DFT results

Q: What does DFT-r2SCAN give for Ta₂CuO₆ (#71)?
A: The B/G ratio is 1.80, the longitudinal sound velocity v_L is 6.60 km/s, the shear-wave speed c_s is 3.73 km/s, the mean sound speed is 4.15 km/s, the T_Debye is 542 K and the minimum lattice thermal conductivity is 1.5 W/m·K.

Task: estimate the DFT-r2SCAN result for TaNiAu (C2/m) (remark: metallic, and in good metals electrons carry most of the heat).
Answer: B/G ratio 3.52, longitudinal sound velocity v_L 4.28 km/s, shear-wave speed c_s 1.94 km/s, mean sound speed 2.19 km/s, T_Debye 264 K and minimum lattice thermal conductivity 0.75 W/m·K

Q: What does DFT-r2SCAN give for CoMg₂Si₂ (#12) (remark: metallic, and in good metals electrons carry most of the heat)?
A: The B/G ratio is 1.76, the longitudinal sound velocity v_L is 7.09 km/s, the shear-wave speed c_s is 4.03 km/s, the mean sound speed is 4.48 km/s, the T_Debye is 535 K and the minimum lattice thermal conductivity is 1.4 W/m·K.

Q: What does DFT-r2SCAN give for La17Al4Ge9N33 (F-43m)?
A: The B/G ratio is 2.36, the longitudinal sound velocity v_L is 5.86 km/s, the shear-wave speed c_s is 3.05 km/s, the mean sound speed is 3.41 km/s, the T_Debye is 410 K and the minimum lattice thermal conductivity is 1.1 W/m·K.

Q: What does DFT-r2SCAN give for ScCu₂O₄ (#15)?
A: The B/G ratio is 2.42, the longitudinal sound velocity v_L is 7.14 km/s, the shear-wave speed c_s is 3.68 km/s, the mean sound speed is 4.12 km/s, the T_Debye is 573 K and the minimum lattice thermal conductivity is 1.8 W/m·K.

Q: What does DFT-r2SCAN give for RhErGe (#62) (remark: metallic, and in good metals electrons carry most of the heat)?
A: The B/G ratio is 2.16, the longitudinal sound velocity v_L is 4.56 km/s, the shear-wave speed c_s is 2.44 km/s, the mean sound speed is 2.73 km/s, the T_Debye is 309 K and the minimum lattice thermal conductivity is 0.76 W/m·K.

Task: estimate the DFT-r2SCAN result for Ti3CuGa3 (C2/m) (remark: metallic, and in good metals electrons carry most of the heat).
Answer: B/G ratio 1.95, longitudinal sound velocity v_L 5.73 km/s, shear-wave speed c_s 3.16 km/s, mean sound speed 3.52 km/s, T_Debye 422 K and minimum lattice thermal conductivity 1.1 W/m·K

Task: estimate the r2SCAN+rVV10 result for Mg₅CaSb₄ (#164).
Answer: B/G ratio 1.95, longitudinal sound velocity v_L 4.41 km/s, shear-wave speed c_s 2.43 km/s, mean sound speed 2.71 km/s, T_Debye 269 K and minimum lattice thermal conductivity 0.57 W/m·K

Q: What does DFT-r2SCAN give for Al₄IrNiCo₂ (#166) (remark: metallic, and in good metals electrons carry most of the heat)?
A: The B/G ratio is 1.65, the longitudinal sound velocity v_L is 6.40 km/s, the shear-wave speed c_s is 3.70 km/s, the mean sound speed is 4.11 km/s, the T_Debye is 531 K and the minimum lattice thermal conductivity is 1.4 W/m·K.

Task: estimate the DFT-r2SCAN result for AlGd₃O₆ (#36).
Answer: B/G ratio 2.26, longitudinal sound velocity v_L 5.68 km/s, shear-wave speed c_s 2.99 km/s, mean sound speed 3.35 km/s, T_Debye 417 K and minimum lattice thermal conductivity 1.1 W/m·K

Q: What does DFT-r2SCAN give for Hf₃SiC (#63) (remark: metallic, and in good metals electrons carry most of the heat)?
A: The B/G ratio is 1.61, the longitudinal sound velocity v_L is 5.19 km/s, the shear-wave speed c_s is 3.02 km/s, the mean sound speed is 3.35 km/s, the T_Debye is 393 K and the minimum lattice thermal conductivity is 0.97 W/m·K.

Q: What does DFT-r2SCAN give for PdVTa₆ (#139) (remark: metallic, and in good metals electrons carry most of the heat)?
A: The B/G ratio is 2.96, the longitudinal sound velocity v_L is 4.37 km/s, the shear-wave speed c_s is 2.11 km/s, the mean sound speed is 2.37 km/s, the T_Debye is 274 K and the minimum lattice thermal conductivity is 0.72 W/m·K.

Task: estimate the DFT-r2SCAN result for TaAlBa₂O₆ (#166).
Answer: B/G ratio 1.99, longitudinal sound velocity v_L 5.76 km/s, shear-wave speed c_s 3.16 km/s, mean sound speed 3.52 km/s, T_Debye 441 K and minimum lattice thermal conductivity 1.2 W/m·K

Q: What does DFT-r2SCAN give for AgPt₂PdBa₆ (#146) (remark: metallic, and in good metals electrons carry most of the heat)?
A: The B/G ratio is 2.43, the longitudinal sound velocity v_L is 2.51 km/s, the shear-wave speed c_s is 1.29 km/s, the mean sound speed is 1.45 km/s, the T_Debye is 125 K and the minimum lattice thermal conductivity is 0.24 W/m·K.

Task: estimate the DFT-r2SCAN result for In₃Y₇N₂ (#65) (remark: metallic, and in good metals electrons carry most of the heat).
Answer: B/G ratio 1.49, longitudinal sound velocity v_L 4.97 km/s, shear-wave speed c_s 2.96 km/s, mean sound speed 3.28 km/s, T_Debye 342 K and minimum lattice thermal conductivity 0.74 W/m·K

Q: What does DFT-r2SCAN give for Au₂Pt₇Ba₃ (#166) (remark: metallic, and in good metals electrons carry most of the heat)?
A: The B/G ratio is 2.80, the longitudinal sound velocity v_L is 3.57 km/s, the shear-wave speed c_s is 1.75 km/s, the mean sound speed is 1.97 km/s, the T_Debye is 213 K and the minimum lattice thermal conductivity is 0.52 W/m·K.

Task: estimate the DFT-r2SCAN result for V2W2Mo5 (P-1) (remark: metallic, and in good metals electrons carry most of the heat).
Answer: B/G ratio 2.25, longitudinal sound velocity v_L 6.06 km/s, shear-wave speed c_s 3.20 km/s, mean sound speed 3.58 km/s, T_Debye 430 K and minimum lattice thermal conductivity 1.1 W/m·K

Q: What does DFT-r2SCAN give for RuCaSb (#129) (remark: metallic, and in good metals electrons carry most of the heat)?
A: The B/G ratio is 1.83, the longitudinal sound velocity v_L is 4.48 km/s, the shear-wave speed c_s is 2.52 km/s, the mean sound speed is 2.81 km/s, the T_Debye is 294 K and the minimum lattice thermal conductivity is 0.66 W/m·K.

Task: estimate the DFT-r2SCAN result for TmS (#225) (remark: metallic, and in good metals electrons carry most of the heat).
Answer: B/G ratio 2.17, longitudinal sound velocity v_L 4.62 km/s, shear-wave speed c_s 2.47 km/s, mean sound speed 2.75 km/s, T_Debye 303 K and minimum lattice thermal conductivity 0.73 W/m·K

Q: What does r2SCAN+rVV10 give for C₃₂H₂₈F₆N₈O₄Zn (#2)?
A: The B/G ratio is 2.42, the longitudinal sound velocity v_L is 3.73 km/s, the shear-wave speed c_s is 1.93 km/s, the mean sound speed is 2.16 km/s, the T_Debye is 302 K and the minimum lattice thermal conductivity is 0.93 W/m·K.

Q: What does DFT-r2SCAN give for SnAgEr (#186) (remark: metallic, and in good metals electrons carry most of the heat)?
A: The B/G ratio is 1.76, the longitudinal sound velocity v_L is 3.88 km/s, the shear-wave speed c_s is 2.21 km/s, the mean sound speed is 2.46 km/s, the T_Debye is 256 K and the minimum lattice thermal conductivity is 0.57 W/m·K.

Task: estimate the r2SCAN+U result for Ta₂Mn₂O₇ (#12).
Answer: B/G ratio 3.34, longitudinal sound velocity v_L 4.88 km/s, shear-wave speed c_s 2.26 km/s, mean sound speed 2.54 km/s, T_Debye 312 K and minimum lattice thermal conductivity 0.89 W/m·K

Q: What does r2SCAN+rVV10 give for CdH₁₀C₈O₁₂ (#2)?
A: The B/G ratio is 2.06, the longitudinal sound velocity v_L is 4.71 km/s, the shear-wave speed c_s is 2.55 km/s, the mean sound speed is 2.85 km/s, the T_Debye is 402 K and the minimum lattice thermal conductivity is 1.2 W/m·K.

Task: estimate the DFT-r2SCAN result for AuCuY (#63) (remark: metallic, and in good metals electrons carry most of the heat).
Answer: B/G ratio 2.75, longitudinal sound velocity v_L 3.73 km/s, shear-wave speed c_s 1.85 km/s, mean sound speed 2.07 km/s, T_Debye 229 K and minimum lattice thermal conductivity 0.57 W/m·K